Calculations on Ti$_2$NbFe (P4/mmm, tetragonal) with DFT-r2SCAN yield an electrons per atom (filled shells, Ti 3d) of 2.9, a band centre from the Fermi level (filled shells, Ti 3d) of -1.83 eV, an electrons per atom (filled shells, Nb 4d) of 4.5, a band centre from the Fermi level (filled shells, Nb 4d) of -1.74 eV, an electrons per atom (filled shells, Fe 3d) of 6.9 and a band centre from the Fermi level (filled shells, Fe 3d) of -1.94 eV.
With r2SCAN+rVV10, we obtain for half-Heusler YbPtBi an electrons per atom (filled shells, Yb 5d) of 1.9, an electrons per atom (filled shells, Yb 4f) of 13.5, a band centre from the Fermi level (filled shells, Yb 4f) of -0.61 eV, an electrons per atom (filled shells, Pt 5d) of 9.1, a band centre from the Fermi level (filled shells, Pt 5d) of -3.02 eV and an electrons per atom (filled shells, Bi 6s) of 1.5.
With r2SCAN+rVV10, we obtain for Y5BiTe5 (C2/m) an electrons per atom (filled shells, Y 4d) of 2.1, an electrons per atom (filled shells, Bi 6s) of 1.6, a band centre from the Fermi level (filled shells, Bi 6s) of -11.61 eV, an electrons per atom (filled shells, Bi 6p) of 3.9, a band centre from the Fermi level (filled shells, Bi 6p) of -3.02 eV and an electrons per atom (filled shells, Te 5s) of 1.7.
Calculations on NaAuSe2 (P21/c) with DFT-r2SCAN yield an electrons per atom (filled shells, Au 5d) of 9.2, a band centre from the valence band top (filled shells, Au 5d) of -4.12 eV, an electrons per atom (filled shells, Se 4p) of 4.7 and a band centre from the valence band top (filled shells, Se 4p) of -2.07 eV.
With DFT-r2SCAN, we obtain for Ge$_2$SiO$_6$ (C2/c, monoclinic) an electrons per atom (filled shells, Ge 4s) of 0.5, a band centre from the valence band top (filled shells, Ge 4s) of -7.70 eV, an electrons per atom (filled shells, Ge 4p) of 1.0, a band centre from the valence band top (filled shells, Ge 4p) of -4.21 eV, an electrons per atom (filled shells, Si 3p) of 0.9 and a band centre from the valence band top (filled shells, Si 3p) of -3.93 eV.
With r2SCAN+rVV10, we obtain for ordered AuI$_{0.75}$Cl$_{0.25}$ (Cmm2, orthorhombic) an electrons per atom (filled shells, Au 5d) of 9.7, a band centre from the valence band top (filled shells, Au 5d) of -3.62 eV, an electrons per atom (filled shells, I 5p) of 5.2, a band centre from the valence band top (filled shells, I 5p) of -3.10 eV, an electrons per atom (filled shells, Cl 3p) of 5.4 and a band centre from the valence band top (filled shells, Cl 3p) of -4.44 eV.
Calculations on Ag2GaSn (P21/m) with DFT-r2SCAN yield an electrons per atom (filled shells, Ag 4d) of 9.7, a band centre from the Fermi level (filled shells, Ag 4d) of -5.32 eV, an electrons per atom (filled shells, Ga 4s) of 1.5, a band centre from the Fermi level (filled shells, Ga 4s) of -5.98 eV, an electrons per atom (filled shells, Ga 4p) of 2.2 and a band centre from the Fermi level (filled shells, Ga 4p) of -3.36 eV.
With DFT-r2SCAN, we obtain for BaCo$_2$In$_3$ (Cmcm, orthorhombic) an electrons per atom (filled shells, Ba 5p) of 5.9, a band centre from the Fermi level (filled shells, Ba 5p) of -14.02 eV, an electrons per atom (filled shells, Co 3d) of 7.8, a band centre from the Fermi level (filled shells, Co 3d) of -2.29 eV, an electrons per atom (filled shells, In 5s) of 1.2 and a band centre from the Fermi level (filled shells, In 5s) of -5.97 eV.
Calculations on CsHgUBr6 (P-31c) with r2SCAN+U yield an electrons per atom (filled shells, Cs 5p) of 6.0, a band centre from the valence band top (filled shells, Cs 5p) of -7.88 eV, an electrons per atom (filled shells, Hg 5d) of 10, a band centre from the valence band top (filled shells, Hg 5d) of -4.10 eV, an electrons per atom (filled shells, U 6d) of 2.5 and an electrons per atom (filled shells, U 5f) of 2.7.
Calculations on Sr3FeSb2O9 (C2/m) with r2SCAN+U yield an electrons per atom (filled shells, Fe 3d) of 6.1, a band centre from the Fermi level (filled shells, Fe 3d) of -3.60 eV, an electrons per atom (filled shells, Sb 5s) of 0.6, a band centre from the Fermi level (filled shells, Sb 5s) of -10.21 eV, an electrons per atom (filled shells, Sb 5p) of 1.1 and a band centre from the Fermi level (filled shells, Sb 5p) of -6.89 eV.
Calculations on Ag$_2$P$_7$ (C2/m, monoclinic) with DFT-r2SCAN yield an electrons per atom (filled shells, Ag 4d) of 9.8, a band centre from the valence band top (filled shells, Ag 4d) of -4.38 eV, an electrons per atom (filled shells, P 3p) of 3.5 and a band centre from the valence band top (filled shells, P 3p) of -4.44 eV.
With DFT-r2SCAN, we obtain for CaPtInSn (C2/m) an electrons per atom (filled shells, Sn 5s) of 1.5, a band centre from the Fermi level (filled shells, Sn 5s) of -7.72 eV, an electrons per atom (filled shells, Sn 5p) of 3.0 and a band centre from the Fermi level (filled shells, Sn 5p) of -3.29 eV.
Calculations on Li$_2$CuCo(PO$_4$)$_2$ (P2$_1$/m, monoclinic) with r2SCAN+U yield an electrons per atom (filled shells, O 2p) of 5.1 and a band centre from the valence band top (filled shells, O 2p) of -4.18 eV.
Calculations on C8H7Co2O6P (Cc) with r2SCAN+rVV10 yield an electrons per atom (filled shells, Co 3d) of 7.2, a band centre from the valence band top (filled shells, Co 3d) of -2.22 eV, an electrons per atom (filled shells, H 1s) of 0.6, a band centre from the valence band top (filled shells, H 1s) of -6.53 eV, an electrons per atom (filled shells, C 2p) of 2.6 and a band centre from the valence band top (filled shells, C 2p) of -5.67 eV.
Calculations on AlBiPd2 (P4/mmm) with DFT-r2SCAN yield an electrons per atom (filled shells, Pd 4d) of 9.4, a band centre from the Fermi level (filled shells, Pd 4d) of -3.38 eV, an electrons per atom (filled shells, Al 3p) of 2.0, a band centre from the Fermi level (filled shells, Al 3p) of -4.15 eV, an electrons per atom (filled shells, Bi 6s) of 1.9 and a band centre from the Fermi level (filled shells, Bi 6s) of -10.75 eV.
Calculations on K$_3$MgPu$_2$O$_9$ (Cm, monoclinic) with r2SCAN+U yield an electrons per atom (filled shells, K 3p) of 6.0, a band centre from the valence band top (filled shells, K 3p) of -11.99 eV, an electrons per atom (filled shells, Pu 6d) of 1.6, a band centre from the valence band top (filled shells, Pu 6d) of -3.68 eV, an electrons per atom (filled shells, Pu 5f) of 4.7 and a band centre from the valence band top (filled shells, Pu 5f) of -2.48 eV.
With DFT-r2SCAN, we obtain for La$_2$Nb$_2$N$_5$ (C2/m, monoclinic) an electrons per atom (filled shells, La 5d) of 1.4, a band centre from the Fermi level (filled shells, La 5d) of -3.76 eV, an electrons per atom (filled shells, La 4f) of 0.2, a band centre from the Fermi level (filled shells, La 4f) of -2.68 eV, an electrons per atom (filled shells, Nb 4d) of 3.0 and a band centre from the Fermi level (filled shells, Nb 4d) of -4.39 eV.
With DFT-r2SCAN, we obtain for OsSbSe (P2$_1$/c, monoclinic) an electrons per atom (filled shells, Os 5d) of 7.1, a band centre from the valence band top (filled shells, Os 5d) of -2.35 eV, an electrons per atom (filled shells, Sb 5s) of 1.7, a band centre from the valence band top (filled shells, Sb 5s) of -9.28 eV, an electrons per atom (filled shells, Sb 5p) of 3.1 and a band centre from the valence band top (filled shells, Sb 5p) of -3.23 eV.
With r2SCAN+rVV10, we obtain for C$_{16}$H$_{11}$BrO (Pc, monoclinic) an electrons per atom (filled shells, C 2p) of 2.8, a band centre from the valence band top (filled shells, C 2p) of -4.86 eV, an electrons per atom (filled shells, H 1s) of 0.7, a band centre from the valence band top (filled shells, H 1s) of -5.78 eV, an electrons per atom (filled shells, O 2p) of 4.6 and a band centre from the valence band top (filled shells, O 2p) of -3.25 eV.
With r2SCAN+rVV10, we obtain for C$_{22}$H$_{20}$F$_4$I$_2$N$_4$O$_2$ (P-1, triclinic) an electrons per atom (filled shells, N 2p) of 3.6, a band centre from the valence band top (filled shells, N 2p) of -4.67 eV, an electrons per atom (filled shells, I 5p) of 4.8, a band centre from the valence band top (filled shells, I 5p) of -1.67 eV, an electrons per atom (filled shells, F 2p) of 5.2 and a band centre from the valence band top (filled shells, F 2p) of -6.38 eV.
With r2SCAN+rVV10, we obtain for C$_{10}$H$_{18}$MgN$_{12}$O$_6$ (P-1, triclinic) an electrons per atom (filled shells, C 2p) of 2.7, a band centre from the valence band top (filled shells, C 2p) of -5.31 eV, an electrons per atom (filled shells, O 2p) of 5.1, a band centre from the valence band top (filled shells, O 2p) of -3.54 eV, an electrons per atom (filled shells, N 2p) of 3.4 and a band centre from the valence band top (filled shells, N 2p) of -3.68 eV.
Calculations on Nb6AlSb (Pm-3) with DFT-r2SCAN yield an electrons per atom (filled shells, Sb 5p) of 3.4 and a band centre from the Fermi level (filled shells, Sb 5p) of -4.17 eV.
With DFT-r2SCAN, we obtain for LaCoAl (Pbcm, orthorhombic) an electrons per atom (filled shells, Al 3p) of 2.2 and a band centre from the Fermi level (filled shells, Al 3p) of -2.68 eV.
Calculations on MgIr$_4$Al$_3$ (P4/mmm, tetragonal) with DFT-r2SCAN yield an electrons per atom (filled shells, Ir 5d) of 8.3, a band centre from the Fermi level (filled shells, Ir 5d) of -3.18 eV, an electrons per atom (filled shells, Al 3p) of 2.3 and a band centre from the Fermi level (filled shells, Al 3p) of -4.68 eV.